Computed values

MACE-MPA-0 (machine-learned potential) gives tetragonal WPd2Ag [P4/mmm] a K0 of 159 GPa. r2SCAN gives the (010) surface of RbKAu2 [Amm2] (7.0 Å film) (remark: doubtful: the cells may differ in a second way, such as a distortion that only some of them made, so their differences needn't come from the stated change) a surface formation energy of 0.41 J m-2. HSE06 gives MgCd2S3 [Immm] a mean atomic volume of 19.4 Å³/atom. PBEsol gives the (101) surface of SrCo2Sb2 [I4/mmm] (12.0 Å film) a WF of 4.42 eV. PBEsol predicts that tetragonal Sr4Ir3PtSi4 [I-42m] has a formation enthalpy of -0.77 eV per atom. PET-OMAD-S (machine-learned potential) gives V_Ag[0] in orthorhombic copper silver sulfide [Cmcm] (24-atom cell, from the pure elements) an E_f of 0.05 eV. PBEsol predicts that a (010) slab of monoclinic BaCaFeN2 [C2/m] (9.9 Å film) (remark: not the ground state) has a density of states N(E) averaged over approximately EF ± 0.2 eV of 0.365 states/eV per atom, a spin polarization around the Fermi energy of 53.76 % and a maximum local spin moment of 1.379 Bohr magnetons. PET-OMat-S (machine-learned potential) gives tetragonal TaMo2B2 [P4/mbm] a formation enthalpy of -0.46 eV per atom. r2SCAN gives tetragonal ordered Cs0.5Rb0.5HBr2 [I422] a formation enthalpy of -1.27 eV per atom. PBEsol+DMFT gives D022 niobium trialuminide a maximum dynamically screened moment of a d shell in the paramagnetic state of 0.000 Bohr magnetons and a max. instantaneous d moment of 1.700 Bohr magnetons. PBEsol gives Ag_Mn in trigonal CaMn2Bi2 [P-3m1] (1 in 12) (remark: doubtful: the moment doesn't fit the electron count, so bands are partly filled on this k-mesh) a cell spin magnetic moment of 4.75 Bohr magnetons and a maximum local spin moment of 3.985 Bohr magnetons. PET-OMAD-S (machine-learned potential) gives V_Mo[0] in orthorhombic W2Mo [Cmmm] (24-atom cell, W-rich) an E_f of 3.39 eV.